Simulation summary

Within r²SCAN, scandium trialuminide (Al3Sc) (Pm-3m, No. 221) (L12 structure, in tension along [210], other stresses relaxed) is found to have a smallest Christoffel matrix eigenvalue ρv² over all directions at 15% tensile strain of 9.2 GPa.